Calculated properties

Crystal & Space group & Case & Theory & Remark & Result \\
\hline
orthorhombic LaNiB₂ & Amm2, #38 & - & AM05+U & - & V/N 15 Å³/atom \\
HfZrMoIr & P4mm & - & r²SCAN & - & enthalpy of formation -0.5 eV atom⁻¹ \\
tetragonal YLuV₂Se₈ & I-4, #82 & (001)-plane biaxial strain: +0.75% & PET-MAD-S 1.6 (machine-learned potential) & - & E(ε) − E(0) 0.834 meV atom⁻¹; mean in-plane stress σ_∥ (positive = tensile) 0.722 GPa \\
InBiO4 & P2/c & +3% biaxial strain in the (001) plane & PBEsol & - & lowest ω_opt(Γ) (< 0 if imaginary) 99.02 cm⁻¹ \\
monoclinic Pd₂InF₈ & C2/m, #12 & - & r2SCAN+rVV10 & - & theoretical VBM–CBM gap 0.0 eV \\
trigonal BaIrSnO₆ & P312, #149 & - & PBEsol+SOC & not the ground state & near-Fermi-level density of states (DOS, window half-width ≈ 0.2 eV) 0.417 states/eV per atom; maximum local spin moment 0.924 Bohr magnetons; largest magnitude of the atomic orbital moment μ_L 0.172 Bohr magnetons \\
Sc2H2O2SeS & Pm & - & PBEsol & - & enthalpy of formation -1.9 eV atom⁻¹ \\
orthorhombic MoPAs & Cmc2₁, #36 & (001)-plane biaxial strain: -1.5% & MACE-MPA-0 (machine-learned potential) & - & V/N 15 Å³/atom \\
monoclinic MgCd₂SbClI₂ & Pm, #6 & - & r²SCAN & - & mean bond length between the Sb site and its 4 nearest neighbours 2.720 Å \\
tetragonal TiPdIrAu & I-4m2, #119 & - & r²SCAN & - & lowest ω_opt(Γ) (< 0 if imaginary) 107.7 cm⁻¹; 300 K lattice-scattering resistivity in the basal plane 22.20 uOhm cm; c-axis ρ_e-ph at 300 K 11.33 uOhm cm; λ_ep 0.287; electronic mean free path at T = 300 K 8.912 nm \\
cubic Tl₂NaIrF₆ & Fm-3m, #225 & - & PET-MAD-S 1.6 (machine-learned potential) & - & enthalpy of formation -2.1 eV atom⁻¹ \\
tetragonal Ca₂AgInSe₄ & I-42m, #121 & - & r²SCAN & - & mass density 4.054 g/cm^3; average nearest-neighbour interatomic distance 2.675 Å; lattice constant a 6.405 Å; unit-cell edge length c 12.35 Å; mean bond length between the Ca site and its 4 nearest neighbours 2.821 Å \\
trigonal Tl₂ZrF₆ & P-3m1, #164 & under 5 GPa & r²SCAN & - & volumetric change -10.95 % \\
tetragonal CdHgZn₂Se₄ & P-42m, #111 & [110], [001] shear strain component = +4.5% & r²SCAN & without LO-TO splitting & highest phonon wavenumber at q = 0 (without LO–TO splitting) 200 cm⁻¹ \\
ilmenite-type LiNbO₃ & - & (11-20)-plane biaxial strain: +2% & CHGNet 0.3.0 (machine-learned potential) & - & E(ε) − E(0) 2.552 meV atom⁻¹; mean in-plane stress σ_∥ (positive = tensile) 1.741 GPa \\
La2PtSe & R-3m & - & HISS & without LO-TO splitting & highest phonon wavenumber at q = 0 (without LO–TO splitting) 148 cm⁻¹ \\
rhombohedral GeSbSe₃ & R-3, #148 & cell parameters taken from SiSbSe₃ & HISS+SOC & - & theoretical minimum direct energy gap 0.480 eV \\
CoNi2Ga & P4/mmm & -3% uniaxial strain along [001], other dimensions held & PBEsol & - & net magnetization 0.5 μ_B/atom \\
cubic NbRh₃ & Pm-3m, #221 & - & r²SCAN & without LO-TO splitting & highest phonon wavenumber at q = 0 (without LO–TO splitting) 218 cm⁻¹ \\
cubic NbIr₂Al & Fm-3m, #225 & - & r²SCAN & - & mass density 13.74 g/cm^3; average nearest-neighbour interatomic distance 2.705 Å; lattice constant a 6.247 Å; mean bond length between the Ir site and its 8 nearest neighbours 2.705 Å \\
rhombohedral Pd₂NiSn₄ & R-3m, #166 & - & PBEsol & - & enthalpy of formation -0.4 eV atom⁻¹ \\
WAlO4 & C2/m & -2% biaxial strain in the (001) plane & HSE06 & - & maximum first-shell bond length around oxygen 2.002 Å; (001) out-of-plane strain 1.932 % \\
rock-salt MgSe & Fm-3m & +2.4% uniaxial strain along [001] & r²SCAN & - & E(ε) − E(0) 3.601 meV atom⁻¹; uniaxial tensile stress (negative in compression) 2.255 GPa \\
monoclinic I₂Br & C2, #5 & +3% [010] uniaxial strain, lateral dimensions fixed & rVV10 & without LO-TO splitting & highest phonon wavenumber at q = 0 (without LO–TO splitting) 156 cm⁻¹ \\